Calculated properties

[WC] VFe2Al intermetallic (Fm-3m, No. 225), +1% (110) biaxial strain: elastic strain energy = 3.470 meV atom⁻¹, mean in-plane normal stress in the tension-positive convention = 4.262 GPa
[non-SCC DFTB (tight binding)] 3C-silicon carbide (F-43m, No. 216), +3% (001) biaxial strain: elastic strain energy = 23.42 meV atom⁻¹, mean in-plane normal stress in the tension-positive convention = 10.94 GPa
[PBE] MgAg2In (Fm-3m), -4.5% uniaxial strain along [111] (remark: doubtful): elastic strain energy = 18.04 meV atom⁻¹
[PET-OMat-S (machine-learned potential)] hafnium tungsten oxide HfWO5 (Pmn21, No. 31), -1% (010) biaxial strain: elastic strain energy = 3.348 meV atom⁻¹, mean in-plane normal stress in the tension-positive convention = -3.778 GPa
[r2SCAN] magnesium zinc oxide MgZn5O6 (P3m1, No. 156), +1% strain applied along the [1-100] axis: elastic strain energy = 0.385 meV atom⁻¹, longitudinal stress in uniaxial tension (+) or compression (−) = 1.224 GPa
[PET-OMAD-S (machine-learned potential)] ordered CdSe0.5Te0.5 (R3m, No. 160), -1% (0001) biaxial strain: elastic strain energy = 1.492 meV atom⁻¹, mean in-plane normal stress in the tension-positive convention = -0.770 GPa
[MACE-MPA-0 (machine-learned potential)] cobalt palladium nickel silicide CoPdNiSi6 (Imm2, No. 44), -0.8% strain applied along the [010] axis: elastic strain energy = 0.229 meV atom⁻¹, longitudinal stress in uniaxial tension (+) or compression (−) = -0.632 GPa
[MACE-MPA-0+D3(BJ) (machine-learned potential)] MoWSSe3 (P3m1, No. 156), -1.6% strain applied along the [11-20] axis: elastic strain energy = 3.332 meV atom⁻¹, longitudinal stress in uniaxial tension (+) or compression (−) = -3.436 GPa